Computed values

Within LAK on r2SCAN geometries, an O atom (bonded to 4 In; 2.65 Å from the defect) at an O vacancy holding two H (charge 0; as two H on metals; the missing O was bonded to 4 In; nearest metals In at 2.2 Å, In at 2.2 Å, In at 2.2 Å, In at 2.4 Å and In at 3.7 Å) in amorphous indium-gallium oxide (3:1 In:Ga) (remark: such values missed their lab check; a learned potential made the glass) is found to have a ¹⁷O quadrupolar coupling constant C_Q of 2.95 MHz.
Within r2SCAN meta-GGA, an O atom (bonded to 4 Zn; 2.97 Å from the defect) at an O vacancy (charge +2; the missing O was bonded to 5 Zn; nearest metals Zn at 2.3 Å, Zn at 2.3 Å, Zn at 2.4 Å, Zn at 2.6 Å and Zn at 2.7 Å) in amorphous gallium-zinc oxide (1:5 Ga:Zn) (remark: such values missed their lab check; a learned potential made the glass; includes a lasting rearrangement of the glass) is found to have a ¹⁷O quadrupolar coupling constant C_Q of 2.81 MHz and an electric-field-gradient (EFG) asymmetry η of 0.81.